DFT results

With r2SCAN+rVV10 with HSE06 band edges, we obtain for Fm-3m Ag(100) on P4/nmm SrHBr(001) (remark: this method failed a lab check: a barrier's change between two metals on one substrate) an electron barrier height of 1.73 eV and a hole barrier height of 3.04 eV. Calculations on fcc Cu(110)/cubic antiperovskite Na$_3$OCl(110) with r2SCAN+rVV10 with HSE06 band edges (remark: this method failed a lab check: a barrier's change between two metals on one substrate) yield an electron barrier height of 1.20 eV and a hole barrier height of 2.47 eV. With r2SCAN with HSE06 band edges, we obtain for AlGaAs$_2$(110) with a Pt$_2$Si overlayer (remark: this method failed a lab check: a barrier's change between two contacts on one III–V crystal; this method failed a lab check: a barrier's change between two nitrides or other such compounds on Si or Ge) an electron barrier height of 0.942 eV and a hole barrier height of 0.798 eV. With r2SCAN+rVV10 with HSE06 band edges, we obtain for rutile-type IrO$_2$(100)/C-type Gd$_2$O$_3$(110) (remark: this method failed a lab check: a barrier's change between two metals on one substrate; 4f levels left out) an electron barrier height of 3.24 eV and a hole barrier height of 2.15 eV. Calculations on Fm-3m TaN(100) on R-3c AlF3(01-12) with r2SCAN+rVV10 with HSE06 band edges (remark: this method failed a lab check: a barrier's change between two metals on one substrate) yield an electron barrier height of 3.37 eV and a hole barrier height of 7.37 eV. Calculations on fcc Cu(110)/stannite-type Cu$_2$CdGeTe$_4$(110) with r2SCAN+rVV10 with HSE06 band edges (remark: this method failed a lab check: a barrier's change between two metals on one substrate) yield an electron barrier height of 0.222 eV and a hole barrier height of 0.303 eV. With r2SCAN+rVV10 with HSE06 band edges, we obtain for cubic RhSi(100)/tetragonal MgF$_2$(100) (remark: this method failed a lab check: a barrier's change between two metals on one substrate) an electron barrier height of 2.57 eV and a hole barrier height of 7.06 eV. Calculations on cubic Nb$_3$Ge(110)/sillenite-type Bi$_{12}$SiO$_{20}$(110) with r2SCAN+rVV10 with HSE06 band edges (remark: this method failed a lab check: a barrier's change between two metals on one substrate) yield an electron barrier height of 1.33 eV and a hole barrier height of 2.04 eV. With r2SCAN+rVV10 with HSE06 band edges, we obtain for face-centered cubic Ag(111)/half-Heusler HoNiSb(110), fit 2 (remark: this method failed a lab check: a barrier's change between two metals on one substrate; 4f levels left out) an electron barrier height of 0.207 eV and a hole barrier height of 0.207 eV. Calculations on P-6m2 WC(11-20) on P-3m1 CaCd2P2(10-11), fit 4 with r2SCAN+rVV10 with HSE06 band edges (remark: this method failed a lab check: a barrier's change between two metals on one substrate) yield an electron barrier height of 0.841 eV and a hole barrier height of 0.777 eV. With r2SCAN+rVV10 with HSE06 band edges, we obtain for cubic Sc$_3$InN(111)/trigonal ZrS$_2$(0001) (remark: this method failed a lab check: a barrier's change between two metals on one substrate) an electron barrier height of 0.254 eV and a hole barrier height of 1.42 eV. Calculations on AlGaSb$_2$(001) with a WSi$_2$ overlayer with r2SCAN with HSE06 band edges (remark: this method failed a lab check: a barrier's change between two contacts on one III–V crystal; this method failed a lab check: a barrier's change between two nitrides or other such compounds on Si or Ge) yield an electron barrier height of 0.554 eV and a hole barrier height of 0.294 eV.